First-principles data

Q: What does r2SCAN+rVV10 give for a Zr atom (in C4H11N2Zr; bonded to 2 N and C, and to 2 O of the surface) of the adsorbed product of the step O-Zr(NMe2)3* → O-Zr(NMe2)(NMeCH2)* + HNMe2 (earlier: Zr(NMe2)4 binds at O-H and loses NMe2 as HNMe2) on hydroxylated monoclinic ZrO2(-111) surface (4.5 bridging OH/nm²) (coverage 0.75 per nm²) (remark: the product may have lower forms)?
A: The distance from Zr to its nearest bonded N neighbour is 2.03 Å, the distance from Zr to its farthest bonded N neighbor is 2.16 Å, the Zr-C bond distance is 2.35 Å, the shortest Zr–O bond length to the surface is 1.93 Å, the d_max(Zr–O_surf) is 2.05 Å and the height relative to the topmost heavy atom of the surface before adsorption is 1.0 Å.

Task: estimate the r2SCAN+rVV10 result for a Zr atom (bonded to 4 N) of intact adsorbed Zr(NEtMe)4 on pristine Mo(110) (coverage 0.65 per nm²).
Answer: distance from Zr to its nearest bonded N neighbour 2.11 Å, distance from Zr to its farthest bonded N neighbor 2.23 Å and height relative to the topmost heavy atom of the surface before adsorption 2.7 Å

Task: estimate the r2SCAN+rVV10 result for a Zr atom (in C6H18N3Zr; bonded to 3 N, and to 2 O of the surface) of the adsorbed product of the step O-Zr(NEtMe)3* + NH3 → O-Zr(NH2)(NEtMe)2* + HNEtMe (earlier: Zr(NEtMe)4 binds at O-H and loses NEtMe as HNEtMe) on hydroxylated α-cristobalite SiO2(101) (single silanols, 4.9 OH/nm²) (coverage 0.61 per nm²) (remark: the product may have lower forms).
Answer: distance from Zr to its nearest bonded N neighbour 2.03 Å, distance from Zr to its farthest bonded N neighbor 2.13 Å, shortest Zr–O bond length to the surface 2.00 Å, d_max(Zr–O_surf) 2.56 Å and height relative to the topmost heavy atom of the surface before adsorption 1.4 Å